First-principles data

In-Ga-Zn oxide (amorphous, 2:3:1 metal atomic ratio), O atom (bonded to 3 In; to 4 In without the defect; 2.56 Å from the defect) at an O vacancy holding two H (charge 0; as two H on metals; the missing O was bonded to 1 In and 2 Ga; nearest metals In at 1.9 Å, Ga at 2.0 Å, Ga at 2.5 Å, Ga at 3.2 Å and Ga at 3.6 Å); LAK on r²SCAN geometries (remark: such values missed their lab check; a learned potential made the glass; includes a lasting rearrangement of the glass); quadrupole coupling C_Q of ¹⁷O: 2.42 MHz
amorphous In-Ga-Zn oxide (In:Ga:Zn = 3:1:1), O atom (bonded to 3 In; 3.66 Å from the defect) at an O vacancy holding one H (charge +1; as H on metal; the missing O was bonded to 3 In and 1 Zn; nearest metals In at 2.1 Å, In at 2.2 Å, Zn at 2.2 Å, In at 2.4 Å and Ga at 2.9 Å); LAK on r²SCAN geometries (remark: such values missed their lab check; a learned potential made the glass); quadrupole coupling C_Q of ¹⁷O: 3.23 MHz
In-Ga-Zn oxide (amorphous, 3:2:1 metal atomic ratio), O atom (bonded to 1 In, 1 Ga and 1 Zn; 2.72 Å from the defect) at an O vacancy (charge 0; the missing O was bonded to 1 In, 2 Ga and 1 Zn; nearest metals In at 1.6 Å, Ga at 1.6 Å, Ga at 2.7 Å, Zn at 3.1 Å and Ga at 3.2 Å); DFT-r2SCAN (remark: such values missed their lab check; a learned potential made the glass; the structure isn't a minimum in HSE06); quadrupole coupling C_Q of ¹⁷O: 5.71 MHz; field-gradient asymmetry η: 0.57
amorphous form of Ga2O3, O atom (bonded to 3 Ga; 2.62 Å from the defect) at an O vacancy holding one H (charge -1; as H on metal; the missing O was bonded to 3 Ga; nearest metals Ga at 1.5 Å, Ga at 1.7 Å, Ga at 2.0 Å, Ga at 3.1 Å and Ga at 3.3 Å); LAK on r²SCAN geometries (remark: such values missed their lab check; a learned potential made the glass; metals trap two of the electrons); quadrupole coupling C_Q of ¹⁷O: 6.11 MHz
amorphous form of InGaZnO4, O atom (bonded to 2 In, 1 Ga and 1 Zn; 3.24 Å from the defect) at an O vacancy holding one H (charge -1; as H on metal; the missing O was bonded to 2 Ga and 1 Zn; nearest metals Ga at 1.4 Å, Zn at 1.9 Å, Ga at 2.3 Å, Ga at 3.0 Å and Zn at 3.4 Å); LAK on r²SCAN geometries (remark: such values missed their lab check; a learned potential made the glass; it may ionize in a larger cell; metals trap two of the electrons, and in HSE06 such forms are almost never as stable as charge +1); quadrupole coupling C_Q of ¹⁷O: 1.82 MHz
a-In-Ga-O (cation ratio In:Ga = 2:1), O atom (bonded to 4 In at 2.16 to 2.23 Å), sample 8, generated by quenching, no defect introduced; r²SCAN with semicore states (remark: such values missed their lab check; a learned potential made the glass); quadrupole coupling C_Q of ¹⁷O: -3.67 MHz
amorphous In-Zn oxide (In:Zn = 1:3), O atom (bonded to 4 Zn; 3.32 Å from the defect) at an O vacancy holding one H (charge -1; as H on metal; the missing O was bonded to 3 In and 1 Zn; nearest metals Zn at 1.8 Å, In at 1.9 Å, Zn at 2.0 Å, In at 2.8 Å and In at 3.7 Å); HSE06 on r²SCAN geometries (remark: such values missed their lab check; a learned potential made the glass; it may ionize in a larger cell; metals trap two of the electrons, and in HSE06 such forms are almost never as stable as charge +1; includes a lasting rearrangement of the glass); quadrupole coupling C_Q of ¹⁷O: 1.91 MHz
a-In-Ga-O (cation ratio In:Ga = 1:5), O atom (bonded to 4 Ga; to 3 Ga without the defect; 2.89 Å from the defect) at an O vacancy holding one H (charge -1; as H on metal; the missing O was bonded to 1 In and 2 Ga; nearest metals Ga at 1.7 Å, In at 1.9 Å, Ga at 2.1 Å, Ga at 3.1 Å and Ga at 3.6 Å); DFT-r2SCAN (remark: such values missed their lab check; a learned potential made the glass; metals trap two of the electrons, and in HSE06 such forms are almost never as stable as charge +1); quadrupole coupling C_Q of ¹⁷O: -2.76 MHz; field-gradient asymmetry η: 0.65
a-In-Zn-O (cation ratio In:Zn = 2:1), O atom (bonded to 3 In and 1 Zn; 3.99 Å from the defect) at an O vacancy (charge 0; the missing O was bonded to 3 In and 1 Zn; nearest metals Zn at 1.8 Å, In at 1.8 Å, In at 2.5 Å, In at 2.7 Å and Zn at 3.8 Å); LAK on r²SCAN geometries (remark: such values missed their lab check; a learned potential made the glass); quadrupole coupling C_Q of ¹⁷O: 3.03 MHz
amorphous form of In2O3, O atom (bonded to 4 In; 3.54 Å from the defect) at an O vacancy holding one H (charge +1; as H on metal; the missing O was bonded to 4 In; nearest metals In at 2.0 Å, In at 2.3 Å, In at 2.4 Å, In at 2.8 Å and In at 4.0 Å); DFT-r2SCAN (remark: such values missed their lab check; a learned potential made the glass); quadrupole coupling C_Q of ¹⁷O: 2.19 MHz; field-gradient asymmetry η: 0.42
In-Ga-Zn oxide (amorphous, 5:1:3 metal atomic ratio), O atom (bonded to 3 In; 2.96 Å from the defect) at interstitial H (charge -1; as H on metal; nearest metals In at 1.8 Å, In at 1.9 Å, Zn at 2.8 Å, Ga at 2.9 Å and Zn at 3.2 Å); DFT-r2SCAN (remark: such values missed their lab check; a learned potential made the glass; usually not the lowest form at this charge; the sign means little, as η is near 1); quadrupole coupling C_Q of ¹⁷O: 5.05 MHz; field-gradient asymmetry η: 0.90
a-Ga-Zn-O (cation ratio Ga:Zn = 2:1), O atom (bonded to 3 Ga; 3.93 Å from the defect) at an O vacancy (charge 0; the missing O was bonded to 2 Ga and 1 Zn; nearest metals Ga at 1.4 Å, Ga at 1.7 Å, Zn at 2.1 Å, Ga at 3.5 Å and Ga at 3.8 Å); DFT-r2SCAN (remark: such values missed their lab check; a learned potential made the glass); quadrupole coupling C_Q of ¹⁷O: 5.54 MHz; field-gradient asymmetry η: 0.39
In-Ga-Zn oxide (amorphous, 1:3:6 metal atomic ratio), O atom (bonded to 1 In, 1 Ga and 1 Zn at 1.77 to 2.18 Å), sample 6, generated by quenching, no defect introduced; LAK on r²SCAN geometries (remark: such values missed their lab check; a learned potential made the glass); quadrupole coupling C_Q of ¹⁷O: 4.42 MHz
In-Ga-Zn oxide (amorphous, 5:1:6 metal atomic ratio), O atom (bonded to 3 In and 1 Zn; 3.97 Å from the defect) at interstitial H (charge +1; as a hydroxyl; nearest metals Ga at 2.6 Å, In at 2.7 Å, In at 2.8 Å, In at 2.9 Å and Zn at 3.3 Å); DFT-r2SCAN (remark: such values missed their lab check; a learned potential made the glass); quadrupole coupling C_Q of ¹⁷O: 3.64 MHz; field-gradient asymmetry η: 0.48
In-Ga-Zn oxide (amorphous, 10:1:1 metal atomic ratio), O atom (bonded to 3 In and 1 Ga; to 2 In and 1 Ga without the defect; 3.19 Å from the defect) at an O vacancy with one H 2.6 Å away (charge -1; as H on metal; the missing O was bonded to 3 In; the metals nearest to the vacant site are In at 1.9 Å, In at 2.2 Å, In at 2.3 Å, In at 2.9 Å and Zn at 3.2 Å); LAK on r²SCAN geometries (remark: such values missed their lab check; a learned potential made the glass; it may ionize in a larger cell; metals trap two of the electrons, and in HSE06 such forms are almost never as stable as charge +1); quadrupole coupling C_Q of ¹⁷O: -4.37 MHz
a-In-Zn-O (cation ratio In:Zn = 1:1), O atom (bonded to 2 In and 1 Zn; to 2 In and 2 Zn without the defect; 3.47 Å from the defect) at an O vacancy with one H 2.0 Å away (charge -1; as H on metal; the missing O was bonded to 1 In and 3 Zn; the metals nearest to the vacant site are In at 1.6 Å, Zn at 1.9 Å, Zn at 2.1 Å, Zn at 2.6 Å and Zn at 3.3 Å); HSE06 on r²SCAN geometries (remark: such values missed their lab check; a learned potential made the glass; it may ionize in a larger cell; metals trap two of the electrons, and in HSE06 such forms are almost never as stable as charge +1); quadrupole coupling C_Q of ¹⁷O: 4.76 MHz
In-Ga-Zn oxide (amorphous, 2:1:3 metal atomic ratio), O atom (bonded to 1 In and 3 Zn; 3.90 Å from the defect) at an O vacancy holding one H (charge +1; as H on metal; the missing O was bonded to 1 In and 2 Zn; nearest metals Zn at 1.8 Å, In at 2.0 Å, Zn at 2.6 Å, Zn at 3.4 Å and Zn at 3.4 Å); DFT-r2SCAN (remark: such values missed their lab check; a learned potential made the glass); quadrupole coupling C_Q of ¹⁷O: -2.89 MHz; field-gradient asymmetry η: 0.83
amorphous In-Ga oxide (In:Ga = 1:2), O atom (bonded to 3 Ga; 3.67 Å from the defect) at an O vacancy holding one H (charge -1; as H on metal; the missing O was bonded to 1 In and 3 Ga; nearest metals Ga at 1.7 Å, Ga at 1.9 Å, Ga at 2.2 Å, In at 2.5 Å and Ga at 3.4 Å); HSE06 on r²SCAN geometries (remark: such values missed their lab check; a learned potential made the glass; it may ionize in a larger cell; metals trap two of the electrons, and in HSE06 such forms are almost never as stable as charge +1; the sign means little, as η is near 1); quadrupole coupling C_Q of ¹⁷O: -2.87 MHz
In-Ga-Zn oxide (amorphous, 1:4:1 metal atomic ratio), O atom (bonded to 1 In, 1 Ga and 1 Zn; 3.35 Å from the defect) at an O vacancy (charge +2; the missing O was bonded to 1 In, 1 Ga and 1 Zn; nearest metals Ga at 2.4 Å, Zn at 2.6 Å, In at 2.6 Å, Ga at 2.8 Å and Ga at 2.9 Å); DFT-r2SCAN (remark: such values missed their lab check; a learned potential made the glass); quadrupole coupling C_Q of ¹⁷O: 5.53 MHz; field-gradient asymmetry η: 0.26
amorphous In-Zn oxide (In:Zn = 1:2), O atom (bonded to 4 Zn; 3.90 Å from the defect) at interstitial H (charge -1; as H on metal; nearest metals Zn at 1.7 Å, Zn at 1.7 Å, Zn at 2.6 Å, Zn at 2.7 Å and Zn at 2.9 Å); LAK on r²SCAN geometries (remark: such values missed their lab check; a learned potential made the glass; usually not the lowest form at this charge; includes a lasting rearrangement of the glass); quadrupole coupling C_Q of ¹⁷O: 1.08 MHz
In-Ga-Zn oxide (amorphous, 4:1:1 metal atomic ratio), O atom (bonded to 1 In, 1 Ga and 1 Zn; 2.71 Å from the defect) at an O vacancy holding one H (charge -1; as H on metal; the missing O was bonded to 2 In, 1 Ga and 1 Zn; nearest metals In at 1.7 Å, Ga at 1.8 Å, Zn at 2.3 Å, In at 2.5 Å and Zn at 3.8 Å); LAK on r²SCAN geometries (remark: such values missed their lab check; a learned potential made the glass; metals trap two of the electrons, and in HSE06 such forms are almost never as stable as charge +1); quadrupole coupling C_Q of ¹⁷O: 3.36 MHz
a-Ga-Zn-O (cation ratio Ga:Zn = 1:5), O atom (bonded to 1 Ga and 3 Zn; 2.85 Å from the defect) at interstitial H (charge -1; as a hydroxyl; nearest metals Zn at 2.3 Å, Zn at 2.3 Å, Ga at 2.4 Å, Zn at 2.4 Å and Zn at 2.6 Å); DFT-r2SCAN (remark: such values missed their lab check; a learned potential made the glass; it may ionize in a larger cell; metals trap two of the electrons, and in HSE06 such forms are almost never as stable as charge +1); quadrupole coupling C_Q of ¹⁷O: 2.84 MHz; field-gradient asymmetry η: 0.89
In-Ga-Zn oxide (amorphous, 1:2:1 metal atomic ratio), O atom (bonded to 4 In; 2.87 Å from the defect) at an O vacancy (charge 0; the missing O was bonded to 2 In, 1 Ga and 1 Zn; nearest metals Zn at 1.7 Å, In at 2.1 Å, In at 2.1 Å, Ga at 2.5 Å and In at 3.3 Å); HSE06 on r²SCAN geometries (remark: such values missed their lab check; a learned potential made the glass); quadrupole coupling C_Q of ¹⁷O: -2.48 MHz
amorphous In-Zn oxide (In:Zn = 1:5), O atom (bonded to 4 Zn; 3.28 Å from the defect) at interstitial H (charge -1; as H on metal; nearest metals Zn at 1.7 Å, In at 1.9 Å, Zn at 2.7 Å, Zn at 2.8 Å and Zn at 3.0 Å); HSE06 on r²SCAN geometries (remark: such values missed their lab check; a learned potential made the glass; usually not the lowest form at this charge; includes a lasting rearrangement of the glass); quadrupole coupling C_Q of ¹⁷O: -2.28 MHz